Calculated properties

ZB GaN containing 16.7% calcium and 16.7% hafnium (cation basis), unstressed, disorder represented by a single Ga32Ca8Hf8N48 quasirandom cell; r²SCAN+rVV10 (remark: the same calculation in HSE06 missed its lab check); calculated band gap (counting any defect levels): 1.77 eV
α-Al2O3 (R-3c, No. 167), Al monovacancy neighboring a substitutional C impurity at the Al site, charge +2, spin 2, about C1 symmetry, nucleus: O with 4 Al at 1.87 to 1.99 Å, 6.24 Å from the atom with the most spin; r²SCAN on HSE06 geometries (remark: the ground state is unsure); quadrupole coupling eQVzz/h of ¹⁷O: 3.12 MHz; net spin on the atom (in its Voronoi cell): 0.140 electrons
gas-phase reaction GaMe(NH2)2 → GaMe(NH2) + NH2; a collision-limit estimate on PBE0-D3(BJ) (remark: not checked against measurements; a structure keeps a stray imaginary mode); log10 of an upper bound on the high-pressure rate constant in s⁻¹ (200 °C): -22.6; log10 of an upper bound on the high-pressure rate constant in s⁻¹ (300 °C): -15.6; log10 of an upper bound on the high-pressure rate constant in s⁻¹ (400 °C): -10.6
[Ru(C2H3N3)2(H2O)4]3+ in water, octahedral, doublet, ligand bound by 2 ring N, protonated at ring N ×2; ligand, in any protonation state: 1,2,4-triazole; ωB97M-V/SMD//B3LYP-D4 with no outer waters; Wiberg bond order from Ru to the ligand's ring N: 0.53; lowest Wiberg bond order from Ru to water: 0.33; highest Wiberg bond order from Ru to water: 0.34
gas-phase FeH2(CO) fragmenting into FeH(CO) and atomic hydrogen; PBE0-D3(BJ)//ωB97X-D3(BJ) (remark: not checked against measurements; a ground state's spin is unsure); bond dissociation energy at 0 K: 1.68 eV
Au2Y3 (P4/mbm, No. 127), geometry optimized at the r²SCAN level; HSE06 + Boltzmann transport with a constant mean free path (remark: the same calculation in r2SCAN missed its lab check); apparent carrier density from the size of the mean Hall coefficient at 295 K: 1.36 ×10²² cm⁻³; Hall mobility at 295 K per nm of mean free path: 1.81 cm²/(V s)
A15 Nb3Os (Pm-3n), r2SCAN structure; DFT (r2SCAN); mean Fermi velocity: 5.05 ×10⁵ m/s
antipolar orthorhombic Pbca ZrO2 with an iron cation fraction of 12.5% and a compensating oxygen-vacancy concentration of 3.12% of O sites, unstressed, disorder represented by a single Zr28Fe4O62 quasirandom cell; HSE06 on r²SCAN+rVV10 geometries (remark: not checked against measurements); calculated band gap (counting any defect levels): 3.77 eV
neutral Zr atom interacting with a neutral Mo atom in vacuum, lowest electronic state found, head-on collision, vs. center-of-mass energy; scalar-relativistic Hartree-Fock (remark: not checked against measurements); distance of closest approach (at 3 eV): 1.966 Å; distance of closest approach (at 10 eV): 1.629 Å; distance of closest approach (at 30 eV): 1.389 Å; distance of closest approach (at 100 eV): 1.134 Å; distance of closest approach (at 300 eV): 0.909 Å; distance of closest approach (at 1000 eV): 0.663 Å
tetragonal (P42/nmc) ZrO2 with Ni on 9.38% of the cation sites and compensating vacancies on 4.69% of the O sites, stress-free, one quasi-random Zr29Ni3O61 cell; HSE06 on r²SCAN+rVV10 geometries (remark: not checked against measurements); calculated band gap (counting any defect levels): 4.31 eV
H-covered AlN(000-1), reaction Ga(CH3)3(g) + H* → Ga(CH3)2* + CH4(g) (exchange with a surface group; the molecule's C atom bonds to the surface group's H atom, and the rest of the molecule stays on the surface) at a surface N atom, H on three top atoms in four, 1.00 nm² cell; RPBE//r²SCAN+rVV10 (remark: not checked against measurements); activation barrier (from the adsorbed state): 1.33 eV; transition-state energy (relative to the separated reactants): 0.94 eV; reverse barrier (from the adsorbed products): 0.92 eV
amorphous In-Ga oxide (In:Ga = 1:1), In atom (bonded to 5 O; to 6 O without the defect; 3.92 Å from the defect) at an O vacancy (charge +2; the missing O was bonded to 1 In and 2 Ga; nearest metals In at 2.1 Å, Ga at 2.2 Å, Ga at 2.3 Å, Ga at 2.7 Å and Ga at 3.2 Å); DFT (r2SCAN) (remark: such values missed their lab check, which had only other elements; a learned potential made the glass; includes a lasting rearrangement of the glass); quadrupole coupling C_Q of ¹¹⁵In: -210 MHz; field-gradient asymmetry η: 0.68